With PBE, we obtain for Sn2Si2GeC3 (R3m, No. 160) (remark: doubtful: the cell and its end members may not have kept one structure) a ΔH_mix relative to SnSiGe2 (R3m) and SnSiC2 (R3m) of 56.40 meV/atom.